Computed values

Calculations on the gas-phase oxidative addition TaHCp2 + NH3 → TaH2(NH2)Cp2 with PBE0-D3(BJ)//ωB97X-D3(BJ) (remark: the same calculation in ωB97M-V missed its lab check on activation energies; strong spin-orbit coupling is left out) yield a H(TS) − H(separated reactants) at 298 K on the singlet (S = 0) surface of 23.3 kJ mol⁻¹.
Calculations on diamond(100)-(2×1), with one H on each dimer atom, after replacing 11.9 H per nm² by F (in-plane supercell area: 1.01 nm2) with HSE06//r²SCAN+rVV10 (remark: r2SCAN+rVV10 missed its lab check on level shifts) yield a highest occupied state of the slab's upper half relative to the vacuum level of -8.25 eV.
With G0W0@ωB97X-D3(BJ)//ωB97X-D3(BJ), we obtain for gaseous InMe(AsH3) (name: (arsine)(methyl)indium) (remark: not checked against measurements) a vertical ionization energy from occupied level 2 (counted from the HOMO, degenerate levels as one) of 10.1 eV, a vertical ionization energy from occupied level 3 (counted from the HOMO, degenerate levels as one) of 12.1 eV, a vertical ionization energy from occupied level 4 (counted from the HOMO, degenerate levels as one) of 12.9 eV, a vertical ionization energy from occupied level 5 (counted from the HOMO, degenerate levels as one) of 13.0 eV, a vertical ionization energy from occupied level 6 (counted from the HOMO, degenerate levels as one) of 13.6 eV and a vertical ionization energy from occupied level 7 (counted from the HOMO, degenerate levels as one) of 20.8 eV.
Calculations on a Zn atom (bonded to 4 O at 1.90 to 2.00 Å) in gallium zinc oxide (amorphous, 1 Ga per 2 Zn) (defect-free, melt-quenched sample 7) with LAK on r²SCAN geometries (remark: such values missed their lab check; a learned potential made the glass) yield a ⁶⁷Zn C_Q of 14.9 MHz.
Calculations on an O atom (bonded to 4 Zn; 2.59 Å from the defect) at an O vacancy holding one H (charge +1; as H on metal; the missing O was bonded to 4 Zn; nearest metals Zn at 1.9 Å, Zn at 2.0 Å, Zn at 2.2 Å, Zn at 2.3 Å and Zn at 2.7 Å) in indium zinc oxide (amorphous, 1 In per 5 Zn) with r2SCAN (remark: such values missed their lab check; a learned potential made the glass) yield a ¹⁷O quadrupolar coupling constant C_Q of -2.93 MHz and an EFG asymmetry parameter η of 0.75.
Calculations on N on P's site next to Si on Ga's site in zinc-blende GaP (space group F-43m) (charge 0, spin 1/2, about Cs symmetry, nucleus: Ga with 4 P at 2.35 to 2.41 Å, 4.07 Å from the atom with the most spin, mean of 2 alike) with HSE06 (remark: probably depends on the cell's size; the isotropic part lacks core polarization) yield a principal value of A(⁶⁹Ga) closest to zero of 182 MHz, a middle principal value of A(⁶⁹Ga) by magnitude of 184 MHz and a ⁶⁹Ga principal hyperfine coupling constant (largest in magnitude) of 197 MHz.
Calculations on layered hexagonal AlN co-doped with 16.7 cat% Mg and 16.7 cat% Ti, held flat (-2% biaxial strain relative to the wurtzite phase's (0001) plane, one Al32Mg8Ti8N48 SQS cell) with r²SCAN+rVV10 yield a Q_Bader(Al), mean of 2.52 e, a Q_Bader(Mg), mean of 1.69 e, a Q_Bader(Ti), mean of 2.03 e and a Q_Bader(N), mean of -2.30 e.
Calculations on N2 on the (110) surface of molybdenum precovered with 3.6 PF3 species per nm² (periodic surface cell of 1.12 square nanometres) with rev-vdW-DF2 yield a minimum bond length from adsorbed-species nitrogen to surface molybdenum of 2.05 angstrom and a N-N bond length of the adsorbed species of 1.31 angstrom.
Calculations on a free-standing 1.14 nm thick (001) film of TaP (space group I41md) (8 atomic layers, unlike faces with the top one Ta-terminated, with 9 Cl atoms/nm² adsorbed in an ordered layer on the top face) with PBEsol on rescaled r²SCAN geometries (remark: not checked against measurements) yield a surface binding energy per adsorbed Cl atom with respect to ½ Cl2 (negative if favourable, not ZPE-corrected) of -3.51 eV.
Calculations on the recoil ejection of OH from the surface of hydroxylated monoclinic HfO2(-111), with 2.3 terminal OH, 2.3 bridging OH and 2.3 H2O per nm² (kick along the outward normal to the group OH as a whole, which has 1 O-Hf bond to the surface and whose O lies 0.56 Å below the highest atom, 1.31 nm² cell at 0 K, one trajectory after a recoil of 8.088 eV) with r²SCAN molecular dynamics (remark: the fragment may still share charge with the slab where its flight was stopped) yield an OH center-of-mass kinetic energy along the surface normal at 5.74 fs of 7.11 eV, an OH center-of-mass kinetic energy along the surface normal at 11.95 fs of 5.82 eV, an OH center-of-mass kinetic energy along the surface normal at 17.64 fs of 4.97 eV, an OH center-of-mass kinetic energy along the surface normal at 25 fs of 4.17 eV, an OH center-of-mass kinetic energy along the surface normal at 32.88 fs of 3.49 eV and an OH center-of-mass kinetic energy along the surface normal at 41.33 fs of 2.90 eV.
Calculations on Bi substituting for Zr in amorphous ZrB2 (site average) with RPBE on r²SCAN geometries (remark: not checked against measurements; a learned potential made the glass; sites were chosen for an easy hop of the host's atom) yield a dopant–vacancy pair binding energy, adjacent Zr vacancy, positive if attractive of 0.46 eV, an activation barrier for a jump into an adjacent vacant Zr site of 0.96 eV and a vacancy-mechanism activation energy referenced to Zr self-diffusion, ΔEm − Eb with Eb positive for attraction of -0.97 eV.
Calculations on an O atom (bonded to 2 Ga and 1 Zn; 3.78 Å from the defect) at an O vacancy (charge +2; the missing O was bonded to 1 In and 3 Zn; nearest metals Zn at 2.0 Å, Zn at 2.0 Å, In at 2.4 Å, Zn at 2.5 Å and Zn at 2.9 Å) in a-InGaZnO (In:Ga:Zn = 1:3:6) with r2SCAN (remark: such values missed their lab check; a learned potential made the glass) yield a ¹⁷O quadrupolar coupling constant C_Q of 4.77 MHz and an EFG asymmetry parameter η of 0.36.
Calculations on a Hf–vacancy defect pair (Hf_Al–V_O) in α-alumina (charge -2, spin 1/2, about C1 symmetry, nucleus: Al with 3 O at 1.78 to 1.88 Å, 2.57 Å from the atom with the most spin) with HSE06 yield a ²⁷Al quadrupolar coupling constant of -15.0 MHz, an EFG asymmetry parameter η of 0.59, a site spin magnetisation (Voronoi-cell integration) of 0.052 electrons, an atomic s spin population ρs (PAW sphere) of 0.011 electrons, a Np↑ − Np↓ in the atom's PAW sphere of 0.009 electrons and an atomic d spin population ρd (PAW sphere) of 0.003 electrons.
With rev-vdW-DF2, we obtain for an ordered monolayer of the phosphonic acid C6H7O3P (R-PO(OH)2 → RPO3H* + H*, R = phenyl, H* on a surface anion) on uncoated beta-Ga2O3(010) (4.37 × 10¹⁴ molecules/cm², 3 per cell) (remark: not checked against measurements; the uncoated surface has a lower, rebuilt form; protons moved, so the layer isn't quite the equation's product) a ΔE_rxn per molecule (vs uncoated surface + gas, negative if favourable) of -3.42 eV and a ΔE_rxn per unit area (vs uncoated surface + gas, negative if exothermic) of -14.9 eV/nm².
Calculations on an Al–Al defect pair (Al_Si–Al_Si) in 4H-silicon carbide (space group #186) (Si(h)–Si(h) pair, M = 1 μB (q = -1), M = 0 μB (q = -2)) with HSE06 (remark: the pair isn't bound at some charges; such energies were too low in their lab check) yield a vertical emission energy for recombination of a conduction band electron with the defect in charge state -1 of 1.96 eV, an E_opt (vertical), electron photoionization to the conduction band from charge -2 of 2.59 eV, a vertical emission energy for radiative hole capture at charge state -2 of 0.55 eV and a vertical photoionization energy for hole emission from charge state -1 of 1.18 eV.
Calculations on the splitting of Si(OH)F2-OH at its Si-O bond by H2PO4⁻ dissolved in water (3 added explicit waters, c(etchant) = 1 mol/L, along the associative path) with ωB97M-V/C-PCM//B3LYP-D4 (remark: this method missed its lab check) yield a G(product complex) − G(separated reactants) at 25 °C of 2.0 kJ mol⁻¹.
Calculations on an O atom (bonded to 1 Ga and 2 Zn; 3.57 Å from the defect) at interstitial H (charge -1; as H on metal; nearest metals Zn at 1.7 Å, Zn at 2.0 Å, Zn at 2.4 Å, Zn at 2.5 Å and Zn at 2.9 Å) in amorphous Ga-Zn oxide (Ga:Zn = 1:5) with HSE06 on r²SCAN geometries (remark: such values missed their lab check; a learned potential made the glass; usually not the lowest form at this charge; the sign means little, as η is near 1) yield a ¹⁷O quadrupolar coupling constant C_Q of 4.28 MHz.
With LAK on r²SCAN geometries, we obtain for a Zn atom (bonded to 4 O at 1.86 to 2.06 Å) in amorphous In-Ga-Zn oxide (In:Ga:Zn = 4:1:1) (defect-free, quenched sample 7) (remark: such values missed their lab check; a learned potential made the glass) a ⁶⁷Zn C_Q of -23.3 MHz.
With transition-state theory with Eckart tunneling on ωB97M-V//ωB97X-D3(BJ), we obtain for the gas-phase reaction Si(CH3)3(NHSi(CH3)3) + SiCl(OSiH3)3 → SiCl(CH3)3 + Si(CH3)3(NHSi(OSiH3)3) (second reactant: a molecular model of a chloride; surface modeled: silica) (remark: not checked against measurements; part of the path wasn't followed, so the barrier may be higher) a high-pressure-limit log₁₀(reaction efficiency per collision) at 100 °C of -20.0, a high-pressure-limit log₁₀(reaction efficiency per collision) at 200 °C of -17.7, a high-pressure-limit log₁₀(reaction efficiency per collision) at 300 °C of -16.2 and a high-pressure-limit log₁₀(reaction efficiency per collision) at 400 °C of -15.1.
Calculations on B on Si's site next to a vacancy of N in Si2N2O (space group Cmc21) (in its lowest form at each charge) with r2SCAN (remark: the pair may not be bound; its two charges lie on unlike sites or axes; not checked against measurements) yield a (0/2-) charge transition level above the VBM of 4.62 eV, a shift per unit pressure of the (0/-2) defect level measured from the valence band edge, ET − EV of 50 meV/GPa and a pressure derivative of the (0/-2) level depth below the conduction-band minimum of 17 meV/GPa.
With r2SCAN, we obtain for off-center Cl on the Lu site in LuSi (lutetium monosilicide) (space group #63) (remark: another form may be the real one) a relaxation volume in a 192-site supercell of 9.8 Å³, a shortest defect–Lu distance of 2.65 angstrom and a Δr(Cl), displacement of the defect atom from the site centre of 1.30 angstrom.
Calculations on the protonolysis reaction Sc(CH3O)Cl2(g) + CH3OH(g) → Sc(CH3O)2Cl(g) + HCl(g) with CCSD(T)//ωB97X-D3(BJ) (remark: the same calculation in ωB97M-V missed its lab check on transition metals' reaction enthalpies) yield a heat of reaction ΔH at 298 K of 26.0 kJ mol⁻¹.
With PBEsol, we obtain for the band of the antisymmetric Ti-Cl stretch of Cl bonded to Ru and Ti (one mode per cell) at the reacting site before the step TiCl3* → TiCl2* + Cl* (earlier: TiCl4 dissociates at its bond to Cl) on bare Ru(0001) (1.0 nm² cell) (remark: such values missed their lab check in r2SCAN+rVV10) a harmonic frequency of 349 cm-1.
With r²SCAN+rVV10, we obtain for S on O's site near the interface of amorphous HfO2 on monolayer WS2 (6.0 Å into the amorphous HfO2 from interface 1, at a site bonded to 3 Hf) (remark: one site in one model; the same calculation in HSE06 missed its lab check) a Hubbard U of the defect level, U_eff, with q = +1 as the middle charge state of -0.94 eV.